## Fe3Al8 in C2/c
DFT-r2SCAN results
density: 4.27 g/cm³
energy above competing phases: 10 meV/atom
cohesive energy: 4.11 eV/atom
states at Fermi level: 0.25 per eV per atom

## CuNbO3F in P-1
r2SCAN+U results
density: 4.95 g/cm³
energy above competing phases: 13 meV/atom

## CsSiTe3 in Cc
DFT-r2SCAN results
density: 4.47 g/cm³
energy above competing phases: -9 meV/atom
cohesive energy: 3.02 eV/atom
experiment: CsSiTe3 (monoclinic): density 4.74 g/cm³ (calculated from X-ray cell)

## Bi24AuSb7S48 in P1
r2SCAN+rVV10 results
density: 6.03 g/cm³
energy above competing phases: 44 meV/atom
cohesive energy: 3.27 eV/atom

## Ca2ZnAs2 in Cmc21
DFT-r2SCAN results
density: 4.14 g/cm³
energy above competing phases: -69 meV/atom
cohesive energy: 3.44 eV/atom

## Ti5Mo in P-1
DFT-r2SCAN results
density: 5.52 g/cm³
energy above competing phases: 33 meV/atom
cohesive energy: 4.85 eV/atom
states at Fermi level: 1.10 per eV per atom

## Y12MgCo5 in Immm
DFT-r2SCAN results
density: 5.05 g/cm³
energy above competing phases: 7 meV/atom
cohesive energy: 4.23 eV/atom
states at Fermi level: 0.76 per eV per atom

## MgNbPt2 in P4/mmm
DFT-r2SCAN results
density: 13.31 g/cm³
energy above competing phases: 2 meV/atom
cohesive energy: 5.68 eV/atom
states at Fermi level: 0.32 per eV per atom

## K2PdAs2 in Cmcm
r2SCAN+rVV10 results
density: 4.05 g/cm³
energy above competing phases: -68 meV/atom
cohesive energy: 3.09 eV/atom

## CsTlO2 in P6_3/mmc
DFT-r2SCAN results
density: 8.40 g/cm³
cohesive energy: 3.17 eV/atom

## Sc4PdPt2 in R-3m
DFT-r2SCAN results
density: 8.22 g/cm³
energy above competing phases: 12 meV/atom
cohesive energy: 5.59 eV/atom
states at Fermi level: 0.51 per eV per atom

## Pt5ZnAs in P4/mmm
DFT-r2SCAN results
density: 16.89 g/cm³
energy above competing phases: -3 meV/atom
cohesive energy: 5.03 eV/atom
states at Fermi level: 0.46 per eV per atom

## Hg2BeTe3 in Cmc2_1
r2SCAN+rVV10 results
density: 7.34 g/cm³
energy above competing phases: 13 meV/atom
cohesive energy: 2.38 eV/atom

## BeFe8Ga7Te8O48 in P1
DFT-HSE06 results
density: 6.00 g/cm³
energy above competing phases: 102 meV/atom

## UNiSb2 in P4/nmm
DFT-r2SCAN results
density: 10.03 g/cm³
energy above competing phases: 30 meV/atom
cohesive energy: 4.34 eV/atom
states at Fermi level: 0.66 per eV per atom

## MoB4 (molybdenum tetraboride) in Immm
r2SCAN+rVV10 results
density: 5.46 g/cm³
energy above competing phases: 96 meV/atom
cohesive energy: 6.42 eV/atom
states at Fermi level: 0.07 per eV per atom
experiment: MoB4 (P63/mmc): density 6.176 g/cm³